Simulation summary

vanadium(III) chloride [R-3] by rev-vdW-DF2 => magnetic moment 0.50 μB/atom
V5CrPd2 [P-4m2] by DFT (PBEsol) => magnetic moment 0.06 μB/atom
MgRu₆V₅, (001) surface slab, t_film ≈ 13 Å, surface ∥ parent {110}_cubic, outermost Ru → Fe by AM05 (remark: doubtful) => magnetic moment 0.05 μB/atom
WCo2 [Fd-3m] by HSE06 hybrid DFT => magnetic moment 1.48 μB/atom
CaMnSb2 [P4/nmm], (100) surface, 8.6 Å film by mBEEF (remark: not the ground state) => magnetic moment 0.81 μB/atom
Cs₂F₄Fe [I4/mmm] by r2SCAN meta-GGA => magnetic moment 0.57 μB/atom
Co₇Pt₆ [R-3m], (10-11) face, 4.0-Å-thick slab by DFT (PBEsol) => magnetic moment 1.23 μB/atom
CoNi [R-3m], (0001) face, 8.0-Å-thick slab by HSE06 hybrid DFT (remark: doubtful: the run may have ended in a false, metastable or unconverged electronic or spin state) => magnetic moment 1.39 μB/atom
Fe3Pt4Ni4 [Immm] by r2SCAN meta-GGA => magnetic moment 1.27 μB/atom
CoMnRhZn [F-43m], (110) face, 6.1-Å-thick slab by r2SCAN meta-GGA => magnetic moment 1.53 μB/atom
GaPuZn [Imma] by LDA+SOC => magnetic moment 1.53 μB/atom
Co₄NiPt [P6/mmm], (11-20) face, 6.0-Å-thick slab by DFT (PBEsol) => magnetic moment 1.42 μB/atom
MnAl2 [Fddd], (010) surface, 7.9 Å film by HSE06 hybrid DFT => magnetic moment 1.04 μB/atom
O₆Rh₂Sr [P-31m], (11-20) face, 10.4-Å-thick slab by r2SCAN+D3(BJ)-ATM => magnetic moment 0.22 μB/atom
Fe₂Ni₇ [P-31m] by r2SCAN+rVV10 => magnetic moment 1.20 μB/atom
Co₈Ni₄PdPt₃ [P3m1] by HSE06 hybrid DFT => magnetic moment 1.30 μB/atom